When GaSnO2 in No. 166 is calculated with r2SCAN meta-GGA, the visible light transmittance of a 10 nm film is 63 %.

We ran r2SCAN+U on TbVO3 in No. 14 and found that its C11 is 340 GPa, its C12 is 118 GPa, its C13 is 139 GPa, its C22 is 298 GPa, its C23 is 168 GPa and its C33 is 333 GPa.

We ran r2SCAN+rVV10 on Cs2HgZn2Br6 in P-1 and found that its magnitude of C_Q(Hg) is 51.5 MHz and its max. NQR freq. (Hg) is 27.5 MHz.

When Ag5Au2Ga2 in C2/m is calculated with r2SCAN meta-GGA, the principal component of the electric field gradient at the gold site is 6.36 ×10²¹ V/m², the EFG asymmetry parameter η at the Au site is 0.85, the magnitude of C_Q(Au) is 84.1 MHz and the max. NQR freq. (Au) is 46.8 MHz.

We ran r2SCAN+SOC on positive charge carriers (holes) in LaAs2P3 in No. 11 (remark: The undoped crystal's own electrons and holes change the coefficient by 10 μV/K or more up to 10²⁰ per cm³ at 300 K, up to 10²⁰ at 600 K and up to 10²⁰ at 900 K, and the second set's often at heavier doping and lower temperature too. Those values, of which some even have their sign reversed, hang on the overlap, and on giving electrons and holes the same relaxation time. r2SCAN can close a real gap. HSE06 gives these bands a gap of 0.09 eV) and found that its thermopower at 900 K for a doping level of 1e+18 cm⁻³ is -6 μV K⁻¹ and its thermopower at 900 K for a doping level of 1e+19 cm⁻³ is -3 μV K⁻¹.

When Pd6Cu2Au in No. 69 is calculated with r2SCAN meta-GGA, the magnitude of C_Q(Au) is 60.5 MHz and the max. NQR freq. (Au) is 33.2 MHz.

When N at the O position (NO) in LaYZn2As2O2 in No. 99 (Δμ at the growth limit of lowest defect ΔH_f) is calculated with r2SCAN with HSE06 band edges, the formation energy (E_F = E_g/2) is 0.58 eV.

We ran r2SCAN meta-GGA on CoNi2Pt in No. 119 and found that its principal component of the electric field gradient at the platinum site is -0.81 ×10²¹ V/m² and its EFG asymmetry parameter η at the Pt site is 0.00.

When InAsSb (Sb content 31.25%)/InAlAs (In content 93.75%), strained to GaSb (001) is calculated with HSE06+SOC, the CBM of In0.9375Al0.0625As relative to InAs0.6875Sb0.3125 is -0.075 eV and the computed energy gap of InAs0.6875Sb0.3125 is 0.097 eV.

We ran r2SCAN meta-GGA on Mg10Ag3Au3 in P-62m and found that its EFG asymmetry parameter η at the Ag site is 0.19, its principal component of the electric field gradient at the gold site is -6.01 ×10²¹ V/m², its EFG asymmetry parameter η at the Au site is 0.22, its magnitude of C_Q(Au) is 79.5 MHz and its max. NQR freq. (Au) is 40.0 MHz.

When CrNi5Pt2 in No. 55 is calculated with r2SCAN meta-GGA, the magnetization is 0.47 T and the spin polarisation at the Fermi level is -52 %.

We ran r2SCAN meta-GGA on the 193Ir Mössbauer spectrum of FeAlIrO6 in No. 163 and found that its nuclear quadrupole splitting of Ir is 1.16 mm/s, its principal component of the electric field gradient at the iridium site is 7.51 ×10²¹ V/m² and its EFG asymmetry parameter η at the Ir site is 0.00.

When the 197Au Mössbauer spectrum of Ba4AuZn3 in No. 25 is calculated with r2SCAN meta-GGA, the nuclear quadrupole splitting of Au is -1.46 mm/s, the principal component of the electric field gradient at the gold site is -13.7 ×10²¹ V/m² and the EFG asymmetry parameter η at the Au site is 0.17.

When Ga at the Zn position (GaZn) in ZnO (zinc monoxide) is calculated with r2SCAN with HSE06 band edges (remark: further charges may be stable), the transition level ε(+/0) measured from the VBM is 2.49 eV. Experimentally, ZnO (wurtzite, P63mc) has a defect level below the conduction band of 54.6 meV (for Ga, donor, Zn site, liquid-helium temperature).

When NiAl(110) on a KBr(001) substrate is calculated with r2SCAN+rVV10, the vertical distance across the interface is 3.42 angstrom.

We ran r2SCAN+SOC on Co11Ni4 in P42/mnm and found that its Ni orbital magnetic moment (spin quantization axis along c) is 0.037 Bohr magnetons.

When conduction-band electrons in Zr3Al4C6 in No. 166 is calculated with HSE06+SOC, the thermopower at room temperature for a doping level of 1e+18 cm⁻³ is -2 μV K⁻¹ and the thermopower at room temperature for a doping level of 1e+19 cm⁻³ is -2 μV K⁻¹.

When MnPt3Se8 in No. 166 is calculated with r2SCAN+SOC, the magnetocrystalline anisotropy K is 0.0099 MJ/m³ and the magnetic anisotropy energy (MAE) is 0.017 meV per magnetic atom.

When Ag2InAlO4 in No. 164 is calculated with r2SCAN+SOC (remark: The undoped crystal's own electrons and holes change the coefficient by 10 μV/K or more up to 10¹⁸ per cm³ at 900 K, and the second set's often at heavier doping and lower temperature too. Those values hang on the gap, and on giving electrons and holes the same relaxation time. r2SCAN usually makes a gap too narrow. HSE06 gives these bands a gap of 2.03 eV), the undoped thermopower at 600 K with ∇T along a is -420 μV K⁻¹ and the intrinsic Seebeck coefficient along the c axis at 600 K is -786 μV K⁻¹.

We ran r2SCAN meta-GGA on V12AuGe3 in No. 47 and found that its principal component of the electric field gradient at the gold site is -3.66 ×10²¹ V/m², its EFG asymmetry parameter η at the Au site is 0.43, its magnitude of C_Q(Au) is 48.4 MHz and its max. NQR freq. (Au) is 24.9 MHz.

When the 197Au Mössbauer spectrum of Au4BiSb in No. 38 is calculated with r2SCAN meta-GGA, the nuclear quadrupole splitting of Au is 1.28 mm/s, the principal component of the electric field gradient at the gold site is 11.9 ×10²¹ V/m² and the EFG asymmetry parameter η at the Au site is 0.35.

We ran r2SCAN meta-GGA on Rb2KOsO4 in No. 139 and found that its principal component of the electric field gradient at the osmium site is 64.4 ×10²¹ V/m², its EFG asymmetry parameter η at the Os site is 0.41, its magnitude of C_Q(Os) is 1339 MHz and its max. NQR freq. (Os) is 688 MHz.

When Sc2CoGaC in No. 123 is calculated with r2SCAN meta-GGA, the Curie–Weiss θ is 96 K, the maximum magnon velocity v_max is 53 km s⁻¹ and the lowest magnon propagation speed is 37 km s⁻¹.

When NiRhCu2 in P4mm is calculated with r2SCAN+SOC, the Rh orbital magnetic moment (spin quantization axis along c) is 0.062 Bohr magnetons and the orbital magnetic moment of rhodium with spins along the a axis is 0.068 Bohr magnetons.

We ran r2SCAN meta-GGA on VNiPt2 in No. 139 and found that its principal component of the electric field gradient at the vanadium site is 0.25 ×10²¹ V/m², its magnitude of C_Q(V) is 0.314 MHz and its max. NQR freq. (V) is 0.066 MHz.

We ran r2SCAN meta-GGA on the Mg2Cu/In2AsP(001) interface and found that its interface energy per unit area is -0.04 J/m^2.

When La3TiSe6 in No. 36 is calculated with r2SCAN meta-GGA, the Curie temp. is 10 K and the D_sw is 58 meV Å².

We ran r2SCAN+SOC on ZrTiSe3 in No. 12 and found that its Ti orbital magnetic moment (spin quantization axis along [0.19 0 1]) is -0.021 Bohr magnetons.

When holes in Ruddlesden-Popper Ba2PbO4 in I4/mmm is calculated with HSE06+SOC, the (S²σ/τ)_max at room temperature is 46 ×10¹⁰ W/(m K² s), the (S²σ/τ)_max at T = 600 K is 66 ×10¹⁰ W/(m K² s) and the (S²σ/τ)_max at T = 900 K is 73 ×10¹⁰ W/(m K² s).

We ran r2SCAN+U+rVV10 shifted to the HSE06 gap on InCrF3 in No. 12 and found that its optical constant n at 589 nm is 2.31.

When the 193Ir Mössbauer spectrum of Mg4IrIn3 in No. 123 is calculated with r2SCAN meta-GGA, the nuclear quadrupole splitting of Ir is 3.28 mm/s, the principal component of the electric field gradient at the iridium site is 21.3 ×10²¹ V/m² and the EFG asymmetry parameter η at the Ir site is 0.00.

We ran r2SCAN+SOC on RbFeRu2O8 in No. 12 and found that its magnetocrystalline anisotropy K is 0.36 MJ/m³ and its magnetic anisotropy energy (MAE) is 0.15 meV per magnetic atom.